Crystal & Case & Functional & Remark & Result \\
\hline
amorphous In-Ga-Zn-O (In:Ga:Zn = 1:4:1) & Zn atom (neighbours O at 1.90, 1.96, 1.98 and 2.10 Å; nearest metal Ga at 2.89 Å; 2.66 Å from the defect) at an O vacancy (charge +2; the missing O was bonded to 2 Ga and 1 Zn; nearest metals Ga at 1.6 Å, Ga at 2.4 Å, Zn at 2.7 Å, Ga at 3.0 Å and Ga at 3.5 Å) & r²SCAN & such values missed their lab check; a learned potential made the glass; includes a lasting rearrangement of the glass & quadrupole coupling C_Q of ⁶⁷Zn 29.7 MHz; field-gradient asymmetry η 0.45 \\
amorphous Ga-Zn oxide (Ga:Zn = 5:1) & Zn atom (bonded to 4 O at 1.96 to 2.07 Å), defect-free, quenched sample 8 & r²SCAN & such values missed their lab check; a learned potential made the glass; the sign means little, as η is near 1 & quadrupole coupling C_Q of ⁶⁷Zn 17.6 MHz; field-gradient asymmetry η 0.99 \\
amorphous In-Ga-Zn-O (In:Ga:Zn = 1:3:6) & Zn atom (bonded to 4 O; 2.06 Å from the defect) at an O vacancy holding two H (charge +2; as one H on metal and a hydroxyl; the missing O was bonded to 1 Ga and 3 Zn; nearest metals Ga at 1.6 Å, Zn at 2.1 Å, Zn at 2.1 Å, Zn at 2.6 Å and In at 3.4 Å) & HSE06 on r2SCAN geometries & such values missed their lab check; a learned potential made the glass & quadrupole coupling C_Q of ⁶⁷Zn -20.5 MHz \\
amorphous In-Ga-Zn oxide (In:Ga:Zn = 2:1:3) & Zn atom (bonded to 4 O; 3.12 Å from the defect) at an O vacancy holding one H (charge -1; as H on metal; the missing O was bonded to 2 In, 1 Ga and 1 Zn; nearest metals In at 2.0 Å, In at 2.2 Å, Zn at 2.5 Å, Ga at 3.0 Å and Zn at 3.1 Å) & r²SCAN & such values missed their lab check; a learned potential made the glass; metals trap two of the electrons, and in HSE06 such forms are almost never as stable as charge +1 & quadrupole coupling C_Q of ⁶⁷Zn 29.8 MHz; field-gradient asymmetry η 0.81 \\